Q: What does PBEsol give for NaAg₃ZrS₄ (P4̄3m, #215)?
A: The highest zone-center phonon frequency of the computed cell is 372.8 cm^-1 and the longitudinal sound velocity v_l (polycrystalline) is 3.706 km s⁻¹.

Q: What does MACE-MPA-0 (machine-learned potential) give for Ca4In2Ga2P3N (I4mm)?
A: The highest zone-center phonon frequency of the computed cell is 631.5 cm^-1 and the Ca₂InGaN₂–Ca₂InGaP₂ mixing energy (P4mm endmembers as reference) is 47.01 meV atom⁻¹.

Task: estimate the SG4 result for BeZnMg₆S₈ (Amm2, #38).
Answer: highest zone-center phonon frequency of the computed cell 491.7 cm^-1 and BeMg₃S₄–ZnMg₃S₄ mixing energy (I4̄2m endmembers as reference) 4.612 meV atom⁻¹

Task: estimate the CHGNet 0.3.0 (machine-learned potential) result for Sr₂Ca₂FePtO₈ (Amm2, #38).
Answer: highest zone-center phonon frequency of the computed cell 627.4 cm^-1

Q: What does SevenNet-0+D3(BJ) (machine-learned potential) give for Al₂TeSeS₃ (Cm, #8)?
A: The highest zone-center phonon frequency of the computed cell is 437.1 cm^-1.

Q: What does SevenNet-l3i5+D3(BJ) (machine-learned potential) give for K₂RbTlCd₂Si₂S₈ (P222, #16)?
A: The highest zone-center phonon frequency of the computed cell is 491.4 cm^-1.

Q: What does PET-MAD-S 1.6 (machine-learned potential) give for Pb3MgZnSn3S8 (Cm)?
A: The highest zone-center phonon frequency of the computed cell is 312.2 cm^-1.

Task: estimate the SevenNet-l3i5 (machine-learned potential) result for Sr₄Cu₄SOSe₂F₄ (I4mm, #107).
Answer: highest zone-center phonon frequency of the computed cell 357.1 cm^-1

Q: What does PET-OMat-S (machine-learned potential) give for Cr₈B₃C (C2, #5)?
A: The highest zone-center phonon frequency of the computed cell is 638.1 cm^-1 and the Cr₂B–Cr₂C mixing energy (Fddd endmembers as reference) is -7.625 meV atom⁻¹.

Task: estimate the r²SCAN result for TeSe₃O₈ (C2, #5).
Answer: highest zone-center phonon frequency of the computed cell 862.9 cm^-1

Q: What does PET-MAD-S 1.6 (machine-learned potential) give for Pb₈Sn₂S₈TeSe (Amm2, #38)?
A: The highest zone-center phonon frequency of the computed cell is 249.2 cm^-1.

Q: What does MACE-MPA-0 (machine-learned potential) give for Sn₃SiSe₆O₂ (C222, #21)?
A: The highest zone-center phonon frequency of the computed cell is 622.3 cm^-1.

Task: estimate the MACE-MPA-0 (machine-learned potential) result for Cs₂InCrI₅Cl (I4mm, #107) (remark: not the ground state).
Answer: highest zone-center phonon frequency of the computed cell 248.3 cm^-1

Task: estimate the SevenNet-l3i5 (machine-learned potential) result for Ba₃Pd₂PtMn₃Ga₃ (Cm, #8).
Answer: highest zone-center phonon frequency of the computed cell 236.2 cm^-1 and BaPdMnGa–BaPtMnGa mixing energy (R3m endmembers as reference) -2.536 meV atom⁻¹

Task: estimate the PBEsol result for CaSnSeS (I4̄m2, #119).
Answer: highest zone-center phonon frequency of the computed cell 234.8 cm^-1 and CaSnS₂–CaSnSe₂ mixing energy (P4/mmm endmembers as reference) 9.108 meV atom⁻¹

Q: What does optB88-vdW give for Au₂AlGaS₄ (I222, #23)?
A: The highest zone-center phonon frequency of the computed cell is 446.3 cm^-1.

Q: What does GFN1-xTB (tight binding) give for Pb6STe4Se (Cm)?
A: The highest zone-center phonon frequency of the computed cell is 243.2 cm^-1 and the Pb₆STe₅–Pb₆SSe₅ mixing energy (C2/m endmembers as reference) is -1.000 meV atom⁻¹.

Q: What does PET-MAD-S 1.6 (machine-learned potential) give for Ge₂BiSbSe₅ (Cm, #8)?
A: The highest zone-center phonon frequency of the computed cell is 194.6 cm^-1.

Q: What does PET-OMAD-S (machine-learned potential) give for Bi₃As₅Se₁₂ (Pm, #6)?
A: The highest zone-center phonon frequency of the computed cell is 244.6 cm^-1.

Q: What does rigid-ion Morse (force field) give for SrCaSnO4 (Cmcm)?
A: The highest zone-center phonon frequency of the computed cell is 905.5 cm^-1.

Q: What does SevenNet-0 (machine-learned potential) give for Cs2SrGe2Se4 (C2/m)?
A: The highest zone-center phonon frequency of the computed cell is 210.4 cm^-1.

Task: estimate the PBEsol result for LuAlH4F2 (I4/mmm).
Answer: highest zone-center phonon frequency of the computed cell 1968 cm^-1

Q: What does SevenNet-l3i5+D3(BJ) (machine-learned potential) give for Ag4BiSb3O4S4 (I4mm)?
A: The highest zone-center phonon frequency of the computed cell is 467.5 cm^-1.

Task: estimate the SevenNet-l3i5+D3(BJ) (machine-learned potential) result for Ag₄Bi₃SbO₄S₄ (I4mm, #107).
Answer: highest zone-center phonon frequency of the computed cell 500.1 cm^-1

Task: estimate the MACE-MPA-0 (machine-learned potential) result for Pd₂Pt₂SiGe (Imma, #74).
Answer: highest zone-center phonon frequency of the computed cell 411.0 cm^-1 and PdPtGe–PdPtSi mixing energy (P4/nmm endmembers as reference) 1.743 meV atom⁻¹

Q: What does PET-OMAD-S (machine-learned potential) give for TiW₂Al₉ (Fmmm, #69)?
A: The highest zone-center phonon frequency of the computed cell is 397.6 cm^-1 and the TiAl₃–WAl₃ mixing energy (I4/mmm endmembers as reference) is -19.72 meV atom⁻¹.

Task: estimate the PBEsol result for CsK₂HSe₂O₈ (Cm, #8).
Answer: highest zone-center phonon frequency of the computed cell 1639 cm^-1

Task: estimate the PBEsol result for Zr₂Ti₂SiGe₃Te₄ (Fmm2, #42).
Answer: highest zone-center phonon frequency of the computed cell 303.0 cm^-1

Task: estimate the MACE-MPA-0 (machine-learned potential) result for CsRbCuAuCl6 (I-4m2).
Answer: highest zone-center phonon frequency of the computed cell 375.1 cm^-1

Task: estimate the EAM (force field) result for Ti₄CuAg₁₁ (Pm3̄m, #221).
Answer: highest zone-center phonon frequency of the computed cell 225.5 cm^-1

Q: What does SevenNet-0 (machine-learned potential) give for TiVMo₂Pd₂ (Imma, #74)?
A: The highest zone-center phonon frequency of the computed cell is 230.0 cm^-1 and the VMoPd–TiMoPd mixing energy (P4/nmm endmembers as reference) is -13.11 meV atom⁻¹.

Q: What does PET-OMat-S+D3(BJ) (machine-learned potential) give for Rb₂SnBr₂Cl₄ (I4/mmm, #139)?
A: The highest zone-center phonon frequency of the computed cell is 285.6 cm^-1 and the Rb₂SnBr₆–Rb₂SnCl₆ mixing energy (Fm3̄m endmembers as reference) is 3.299 meV atom⁻¹.